First-principles data

When the transition state of the gas-phase insertion SiH(N(CH3)2)3 + SiF2 → CH3N(CH3)Si(N(CH3)2)(SiHF2)N(CH3)CH3 (singlet path) is calculated with ωB97X-D3(BJ), the imaginary-mode wavenumber (magnitude) is 354 cm-1 and the q_Hirshfeld (first reactant fragment) is 0.18 e.
We ran r2SCAN+rVV10 on the reaction Zn-O + NH3 → Zn-NH2 + H-O of one molecule with one Zn-O bond in amorphous ZnSnO₃ network (at one 2.01 Å bond picked for a low transition state, with the attacked Zn bonded to 4 O, and the leaving O to 2 Sn and 1 Zn at angles of 98° and 132° to the bond) (remark: barely checked against measurements; a learned potential made the glass; other bonds change too; probably about 0.2 eV too low, to judge by coupled cluster on molecules; the search is unsure in glasses with a metal; a higher saddle may lie on the way) and found that its activation energy Ea from the lowest-energy pre-reaction state at the bond is 0.59 eV.
When an isolated [001] wire in vacuum, 0.63 nm in diameter, of Al₃Hf in I4/mmm, No. 139 (D022 structure, 16 atoms per repeat, as Al12Hf4, 300 K, current along the wire) is calculated with RPBE on rescaled r2SCAN geometries (remark: not checked against measurements; partly reconstructed from the ideal cut), the ballistic electrical conductance for a chemical potential shift of -0.2 eV is 1.59 G₀, the ballistic electrical conductance for a chemical potential shift of -0.1 eV is 1.02 G₀, the ballistic electrical conductance for a chemical potential shift of +0.1 eV is 1.15 G₀ and the ballistic electrical conductance for a chemical potential shift of +0.2 eV is 1.27 G₀.
When the Hf_{La}–Y_{La} center in hexagonal lanthana in P-3m1, No. 164 (in its lowest form at each charge) is calculated with DD-r2SCAN (remark: the supercell may bias an open shell's anisotropy; not checked against measurements), the biaxial strain coefficient of the formation energy, (001) plane, tensile strain positive, charge state q = 0 is 206 meV/%, the minimum ∂E_form/∂ε over orientations, uniaxial tension along [100] with lateral relaxation, charge state 0 is 3 meV/% and the strain derivative of the defect formation energy for uniaxial stress along [100] (tensile strain positive), charge state 0, maximum over defect orientations is 59 meV/%.
We ran ωB97M-V//ωB97X-D3(BJ) on the gas-phase dissociative ionization e⁻ + CoCp(CO)(NCMe) → CoCp(CO)⁺ + MeCN + 2 e⁻ (NCMe: acetonitrile) (remark: not checked against measurements; a ground state's spin is unsure) and found that its thermodynamic energy threshold E_thr at 0 K is 7.56 eV.
We ran r²SCAN on an extra Ru atom in amorphous La2Hf2O7 (charge +2, mean over cells' lowest sites) (remark: a learned potential made the glass) and found that its atoms-in-molecules (AIM) charge on Ru is 1.02 e and its net spin moment is 2 Bohr magnetons.
When an O atom (bonded to 1 In and 3 Ga; to 1 In and 2 Ga without the defect; 2.41 Å from the defect) at interstitial H (charge -1; as H on metal; nearest metals Ga at 1.6 Å, Ga at 1.6 Å, Ga at 2.5 Å, Ga at 3.1 Å and Ga at 3.3 Å) in amorphous In-Ga-Zn oxide (In:Ga:Zn = 1:4:1) is calculated with LAK on r2SCAN geometries (remark: such values missed their lab check; a learned potential made the glass; usually not the lowest form at this charge; includes a lasting rearrangement of the glass), the nuclear quadrupole coupling constant C_Q of ¹⁷O is 2.83 MHz.
We ran PBEsol on HSE06 geometries on the N_{O}–Liᵢ center in quartz (silica) in P3₂21, No. 154 (charge -1, spin 1/2, about C1 symmetry, nucleus: Si with 4 O at 1.66 to 1.74 Å, with the most spin) (remark: this charge is never the stable one) and found that its Voronoi spin population of the atom is 0.451 electrons.
When the point defect C_{O} in o-hafnia in Pca2₁, No. 29 (on the O site with 4 Hf neighbours at a mean 2.18 Å, net spin 0 μB at charge +2 and 1 μB at charge +1, in a metastable form at charge +1) is calculated with HSE06 (remark: it has rearranged away from the named sites; from an extrapolated curve; such barriers missed their lab check, and real ones can be far lower), the electron capture barrier Eb (classical, CCD, initial charge state q = +2) is 0.06 eV.
We ran HSE06 on the F_{O}–Hᵢ center in ZrSiO₄ (zirconium silicate) in I4₁/amd, No. 141 (charge -1, spin 1/2, about C1 symmetry, nucleus: Si with 1 H at 1.46 Å, 3 O at 1.65 to 1.68 Å and 1 F at 1.96 Å, 3.63 Å from the atom with the most spin) and found that its Voronoi spin population of the atom is 0.010 electrons, its site-projected net spin of s character (PAW sphere) is 0.007 electrons and its p-orbital spin population in the atom's PAW sphere is 0.005 electrons.
When the recoil ejection of Cl from the surface of pristine Mo(100) after an uptake of 2.5 Cl atoms nm⁻² (kick along the outward normal to the Cl atom, which has 2 Cl-Mo bonds to the surface and is outermost, 0.79 nm² cell at 0 K) is calculated with PBEsol on r2SCAN geometries (remark: the same calculation in r2SCAN missed its lab check on differences between elements' cohesive energies), the vertical dissociation energy for removing a neutral chlorine atom at fixed geometry is 4.90 eV.
We ran r2SCAN+rVV10 with HSE06 band edges on the point defect Co_{Cd} in Mg₃CdTe₄ in P-43m, No. 215 (an ordered alloy) (remark: this method missed its lab check) and found that its minimum stable charge q_min is -1 e.
When the tetragonal (P42/nmc) phase of ZrO₂ with cation-site Y on 6.25% of cation sites and anion-site H on 3.12% of anion sites (stress-free, one quasi-random Zr30Y2O62H2 cell) is calculated with r2SCAN+rVV10 (remark: this method missed its lab check), the mean static k value at fixed strain is 44.1, the lowest principal static dielectric constant at constant strain is 19.4, the intermediate principal value of the clamped static dielectric tensor is 54.9 and the ε_max^S (static, largest principal value) is 57.9.
When As_In defect near the interface between HfO₂ and In-terminated InAs(001) (3.5 Å into the InAs from interface 2, the lower cation-terminated (001) face of InAs against HfO2, at a site bonded to 4 As) is calculated with HISS (remark: one site in one model; the same calculation in HSE06 missed its lab check), the effective correlation energy U_eff at charge state +1 is -0.11 eV.
We ran rev-vdW-DF2 on Al(CH3)3 adsorbed on Al/Ni-terminated NiAl(110) precovered with 1.2 dmap per nm² (1.64 nm² cell, dmap: 1-dimethylamino-2-propoxide) (remark: this method missed its lab check on clean surfaces; the layer rearranges into a lower form than its reference; the search may have missed a lower arrangement of the layer; the clean surface's cell may differ in width; it binds differently on the clean surface) and found that its shift in adsorption energy vs. the clean surface (positive if weaker) is -0.12 eV.
We ran PBE0-D3(BJ)//ωB97X-D3(BJ) on the gas-phase dissociative ionization e⁻ + Cu(nacnac)(PF3) → Cu(PF3) + nacnac⁺ (rearranged) + 2 e⁻ (nacnac: N,N'-dimethyl-2,4-pentanediiminato) (remark: not checked against measurements) and found that its thermodynamic energy threshold E_thr at 0 K is 8.72 eV.
We ran r2SCAN+rVV10 on one Br atom on free-standing monolayer h-BN with a mono-H-terminated tetravacancy (one N and its three neighbours removed, 6 terminated rim atoms) (remark: barely checked against measurements) and found that its energy released on binding the free atom at its most stable site is 0.71 eV, its formation energy at the deepest site with ½ Br₂ as reference is 0.44 eV and its deepest-site energy referenced to an adatom on the defect-free sheet is -0.19 eV.
We ran r2SCAN ΔSCF on r2SCAN+rVV10 geometries on an Al atom (bonded to 2 C and Cl, and to As of the surface) of intact adsorbed AlMe2Cl on clean GaAs(110) (coverage 0.74 per nm²) (remark: its lab check passed, but had no case like this; its calibration, in a metal, may not carry over) and found that its Al 2p3/2 core-level binding energy (CLBE, from the surface's pre-adsorption vacuum level, aligned to one measured peak) is 78.14 eV.
We ran B2GP-PLYP-D3(BJ)//ωB97X-D3(BJ) on the gas-phase dissociative electron attachment e⁻ + Co(CO)(NO)(py) → Co(CO)(py)⁻ + NO (py: pyridine) (remark: not checked against measurements; a ground state's spin is unsure) and found that its thermodynamic energy threshold E_thr at 0 K is 0.61 eV.
When a single Ni adatom on Pd(111) is calculated with transition-state theory on r2SCAN+rVV10 with PBEsol's prefactor (remark: this method missed its lab check on barriers; the slab's magnetism may be an artefact; only a scale, as the barrier is under 3 kT), the surface-diffusion hop rate per path, lowest-barrier direction, 400 °C is 1.4e+11 s⁻¹.
We ran r2SCAN+rVV10 on the band of the antisymmetric C-H stretch of CH3 bonded to N (the highest in wavenumber of 3 such; 2 modes per cell) at the reacting site after the step Ti(NMe2)4 → Ti(NMe2)3* + NMe2* on bare Ir(111) (1.0 nm² cell) (remark: the product may have lower forms) and found that its average length of the bonds undergoing the stretching vibration is 1.088 Å and its longitudinal Cartesian force constant between the bonded atoms is 30.6 eV/Å².
When Ge on one Si site 5.4 Å below the Si-terminated C49-TiSi₂(021) surface (axes a < c < b) is calculated with rev-vdW-DF2 (remark: the real surface would probably be partly covered by its own adatoms), the vertical position of Ge above the clean surface's outermost atoms is -5.44 Å, the off-center displacement of Ge is 0.03 Å, the shortest Ge–Si distance is 2.44 Å, the shortest Ge–Ti distance is 2.59 Å, the QTAIM charge of Ge is -0.79 e and the maximum displacement of the host atoms is 0.08 Å.
When the Be_{Al}–V_{N} center in wurtzite aluminum nitride (charge +2, Cs symmetry, atom: the defect's Be, with 3 N as neighbours) is calculated with PBEsol at r2SCAN's lattice, the Einstein frequency along the stiffest axis (all other atoms fixed, 72-site supercell, single k-point) is 704 cm-1.
We ran HSE06 (partly with r2SCAN force constants) + T-matrix and Boltzmann transport on the point defect Niᵢ in cubic indium phosphide in F-43m, No. 216 (charge +1, 1 unpaired electron, no free-carrier scattering) (remark: the same calculation in r2SCAN missed its lab check on dopants that give free carriers; the defect's scattering is probably a little low; leaves out scattering by the defect's spin or reorientation; from a small supercell, whose images affect the defect strongly) and found that its κ_lat(300 K) at a defect concentration of 1×10¹⁷ cm⁻³ is 71.2 W m⁻¹ K⁻¹, its κL at 300 K with 1 × 10¹⁸ defects/cm³ is 67.5 W m⁻¹ K⁻¹, its lattice thermal conductivity κl (300 K, 1e19 defects/cm³) is 51.0 W m⁻¹ K⁻¹, its phonon thermal conductivity at 300 K and a defect density of 1 × 10²⁰ cm⁻³ is 26.4 W m⁻¹ K⁻¹ and its κ_lat(300 K) at a defect concentration of 1×10²¹ cm⁻³ is 12.3 W m⁻¹ K⁻¹.
We ran HSE06 on the F_{O}–Y_{Zr} center in monoclinic zirconium dioxide (charge -1, spin 1/2, on the O site with 3 Zr at a mean 2.09 Å, about C1 symmetry, nucleus: Zr with 7 O at 2.05 to 2.29 Å, 5.71 Å from the atom with the most spin) and found that its Voronoi spin population of the atom is 0.009 electrons, its site-projected net spin of s character (PAW sphere) is 0.002 electrons and its atomic d spin population ρd (PAW sphere) is 0.007 electrons.
When the O atom (of those within 4 Å) whose 1s level changes most at an O vacancy (charge +2) in amorphous In-Ga-Zn oxide (In:Ga:Zn = 3:2:1) is calculated with r2SCAN with a full core hole (remark: such values missed their lab check; a learned potential made the glass; some sites aren't minima in HSE06; some sites include a lasting rearrangement of the glass), the mean of 36 site-resolved O K-edge NEXAFS onsets (threshold of 0.25 Mb, spectra broadened by 1 eV and calibrated to the experimental peak of ZnO) is 531.82 eV, the 36-site minimum of the O K-shell photoabsorption threshold Eth (0.25 Mb crossing, 1 eV smearing, calibrated to the experimental ZnO peak position) is 530.45 eV, the highest O K-edge XAS onset energy among 36 sites (at a cross section of 0.25 Mb, broadened by 1 eV, aligned to the experimental ZnO peak) is 532.98 eV, the site-to-site variation in the oxygen K-edge onset (1σ, 36 sites) is 0.62 eV, the average O K-edge NEXAFS onset energy (4 sites each bonded to 2 In and 1 Ga, 0.25 Mb cross-section criterion, 1 eV broadening, aligned using the experimental ZnO peak) is 531.66 eV and the photon energy at which the O K-edge absorption cross-section rises to 0.25 Mb (mean of the 5 sites where the absorber is bonded to 2 In, 1 Ga and 1 Zn, 1 eV broadening, calibrated on the experimental ZnO peak) is 532.07 eV.
We ran LAK on r2SCAN geometries on an O atom (neighbours Ga at 1.83 Å (which has 4 O), Zn at 1.88 Å (4 O), Zn at 1.92 Å (4 O); 3.75 Å from the defect) at an O vacancy (charge +2; the missing O was bonded to 1 Ga and 2 Zn; nearest metals Zn at 2.4 Å, Ga at 2.4 Å, Zn at 3.0 Å, Zn at 3.2 Å and Zn at 3.5 Å) in a-GaZnO (Ga:Zn = 1:2) (remark: such values missed their lab check; a learned potential made the glass) and found that its nuclear quadrupole coupling constant C_Q of ¹⁷O is 4.47 MHz and its EFG asymmetry parameter η is 0.63.
When the reaction RuO(dmbd)* → Ru(dmbd)* + O* on Ru(10-11) (dmbd: 2,3-dimethylbutadiene) is calculated with rev-vdW-DF2 (remark: this method missed its lab check), the barrier height from the adsorbed reactant to the transition state is 0.04 eV.
We ran HSE06 ΔSCF on r2SCAN geometries on an O atom (of a hydroxyl; neighbours Zn at 2.16 Å (which has 4 O), Zn at 2.19 Å (4 O), Zn at 2.19 Å (4 O); H at 0.974 Å; 0.97 Å from the defect) at interstitial H (charge -1; as a hydroxyl; nearest metals Zn at 2.3 Å, Zn at 2.5 Å, Zn at 2.8 Å, Zn at 3.0 Å and Zn at 3.4 Å) in a-GaZnO (Ga:Zn = 1:5) (remark: a learned potential made the glass; metals trap two of the electrons, and in HSE06 such forms are almost never as stable as charge +1; includes a lasting rearrangement of the glass; without the cell's charged background, about 0.2 eV higher per unit of positive charge) and found that its ΔBE(O 1s) relative to the O mean in the defect-free film is 1.01 eV.
When H₃O⁺-mediated Ge–Si bond hydrolysis in GeH(OH)₂–SiH₃ (SiGe cluster model) in aqueous solution (3 further explicit waters, etchant at 1 mol/L, dissociative path) is calculated with LC-ωPBE-D3(BJ)/SMD//B3LYP-D4 (remark: this method missed its lab check; probably too high, as the hydronium must stay beside the bond; ωB97M-V's barriers for Ge and SiGe are far above those from measured etch rates), the activation free energy at 25 °C (largest rise from the reactants or any earlier minimum) is 216.7 kJ mol⁻¹ and the log₁₀(k_TST/s⁻¹) per bond (25 °C, [etchant] = 1 M) is -25.2.
We ran transition-state theory on RPBE with r2SCAN+rVV10's prefactor on a single Bi adatom at a close-packed step of Al(100) (remark: the same calculation in r2SCAN+rVV10 missed its lab check on barriers; the prefactor is assumed, and may be tenfold off) and found that its push-out rate per path for descending the step at 25 °C is 7.8e-05 s⁻¹, its push-out rate per path for descending the step at 100 °C is 0.14 s⁻¹, its push-out rate per path for descending the step at 250 °C is 760 s⁻¹ and its push-out rate per path for descending the step at 400 °C is 88000 s⁻¹.
We ran TASK on r2SCAN+rVV10 geometries on a short-circuited Pt(001)/BaTiO₃(001)/Pt(001) capacitor with a tetragonal P4mm film (17 cation planes thick, ending in BaO, fcc Pt strained to fit the film, abrupt single-domain model, with Ca in place of all the outermost cations at its top interface, polarized away from the top interface, reached by spontaneous reversal from the opposite polarity) (remark: not checked against measurements) and found that its through-thickness electric field in the film (positive along P, negative against it) is 0.8 MV/cm.